{"formula": "AlGaB3N5", "sg": "R3m", "case": "Sn substituting for Al (Sn_{Al}), 1 of 4 replaced", "xc": "DFT (LDA)", "remark": "doubtful", "net spin moment of the cell [μB]": 0.112, "largest spin moment on one atom [μB]": 0.043}
{"formula": "AlIn3P4", "sg": "P-43m", "case": "neutral Al-on-P antisite, 32-atom cell", "xc": "DFT-PBE", "remark": "doubtful: the moment doesn't fit the electron count, so bands are partly filled on this k-mesh", "net spin moment of the cell [μB]": 0.889, "largest spin moment on one atom [μB]": 0.073}
{"formula": "InScN2", "sg": "P4/mmm", "case": "C substituting for N (C_{N}) (next to 2 In and 4 Sc), 1 of 16 replaced", "xc": "DFT-PBEsol", "remark": "doubtful", "net spin moment of the cell [μB]": 0.127, "largest spin moment on one atom [μB]": 0.025}
{"formula": "α-alumina", "case": "Sn substituting for Al (Sn_{Al}), 1 of 16 replaced", "xc": "DFT-PBEsol", "net spin moment of the cell [μB]": 0.933, "largest spin moment on one atom [μB]": 0.261}
{"formula": "YScSi2O7", "sg": "C2", "case": "Ga substituting for Si, 1 in 6", "xc": "r²SCAN+rVV10", "net spin moment of the cell [μB]": 1, "largest spin moment on one atom [μB]": 0.608}
{"formula": "Zn3Mg2O5", "sg": "Imm2", "case": "N substituting for O (N_{O}) (next to 3 Mg and 1 Zn), x_N = 20%", "xc": "DFT-r2SCAN", "net spin moment of the cell [μB]": 1}
{"formula": "Li4NF", "sg": "I41/a", "case": "neutral F vacancy, 24-atom cell", "xc": "PBE+D3", "net spin moment of the cell [μB]": 0.959, "largest spin moment on one atom [μB]": 0.299}
{"formula": "β-ZrBaP2O8", "case": "Ge substituting for P (Ge_{P}), 1 of 6 replaced", "xc": "DFT-PBEsol", "net spin moment of the cell [μB]": 1, "largest spin moment on one atom [μB]": 0.406}